Formula, Symmetry, Functional, Result
rhombohedral RbNpO2(NO3)3, R-3c, r²SCAN+U, average Rb Bader charge 0.93 e; average Np Bader charge 2.89 e; average N Bader charge 0.89 e; average O Bader charge -0.59 e
orthorhombic Sr3AsO, Cmcm, r²SCAN+rVV10, average As Bader charge -2.08 e; average O Bader charge -1.55 e
monoclinic C2H7FeO8P, P21/c, r²SCAN+U+rVV10, average Fe Bader charge 1.56 e; average H Bader charge 0.57 e; average C Bader charge 0.82 e; average P Bader charge 3.64 e; average O Bader charge -1.36 e
monoclinic CaCr3O(PO4)3, P21/m, r²SCAN+U, average Ca Bader charge 1.69 e; average Cr Bader charge 1.96 e; average P Bader charge 3.89 e; average O Bader charge -1.48 e